Rb at the Ba position (Rb_Ba) (5-fold site) in Ba2YO3F (space group P4/nmm) (1-in-8 replacement) was studied in LDA (remark: doubtful: it includes the strain energy of another functional's geometry), where its substitution energy E_sub equals 4.2 eV.
Cs3K2AgSb2 (space group C2/m) was studied in HSE06, where its mean atomic volume equals 43 Å^3/atom.